r2SCAN on HSE06 geometries run on C (Fd-3m), Mg on C's site next to Sn on C's site, charge +1, spin 1/2, about Cs symmetry, nucleus: C with 3 C at 1.50 to 1.52 Å and 1 Sn at 1.99 Å, with the most spin, mean of 2 alike (remark: in a test radical the isotropic part was over 25% off the all-electron value) finished: ¹³C Fermi contact term a = 36.1 MHz, axial component b of the carbon-13 hyperfine tensor (A∥ = a + 2b) = 19.9 MHz
DD-PBE0 on HSE06 geometries run on 4H-SiC, complex of titanium on the silicon site and chlorine on the carbon site, 4H polytype, charge 0, spin 1/2, on the quasi-cubic site of C and the quasi-cubic site of Si, about Cs symmetry, nucleus: C with 3 Si at 1.83 to 1.84 Å and 1 Ti at 2.03 Å, 2.03 Å from the atom with the most spin, mean of 2 alike (remark: the ground state is unsure) finished: ¹³C Fermi contact term a = -8.03 MHz, axial component b of the carbon-13 hyperfine tensor (A∥ = a + 2b) = 2.46 MHz, site spin magnetisation (Voronoi-cell integration) = 0.027 electrons
r2SCAN on HSE06 geometries run on h-BN, complex of carbon on the nitrogen site and beryllium on the boron site, at the measured lattice, charge +1, spin 1/2, about Cs symmetry, nucleus: C with 2 B at 1.53 Å and 1 Be at 1.75 Å, part of the defect, 2.59 Å from the atom with the most spin (remark: in a test radical the isotropic part was over 25% off the all-electron value) finished: ¹³C Fermi contact term a = 16.2 MHz, axial component b of the carbon-13 hyperfine tensor (A∥ = a + 2b) = -42.7 MHz
PBEsol on HSE06 geometries run on β-Ga2O3 (C2/m), interstitial C, charge +1, spin 1/2, about C1 symmetry, nucleus: C with 2 O at 1.34 to 1.40 Å and 1 Ga at 1.89 Å, part of the defect and with the most spin (remark: this charge is never the stable one) finished: ¹³C Fermi contact term a = 76.9 MHz, axial component b of the carbon-13 hyperfine tensor (A∥ = a + 2b) = 64.7 MHz, site spin magnetisation (Voronoi-cell integration) = 0.580 electrons
DD-PBE0 on HSE06 geometries run on α-Al2O3 (R-3c), C on Al's site next to Ca on Al's site, charge +1, spin 1/2, about C1 symmetry, nucleus: C with 3 O at 1.28 to 1.30 Å, part of the defect, 2.71 Å from the atom with the most spin (remark: a lower, rearranged state exists) finished: ¹³C Fermi contact term a = 0.08 MHz, axial component b of the carbon-13 hyperfine tensor (A∥ = a + 2b) = 0.78 MHz, site spin magnetisation (Voronoi-cell integration) = -0.001 electrons